First-principles data

Calculations on Hg2SeS (Cm) with SOGGA yield a formation energy of -0.2 eV/atom.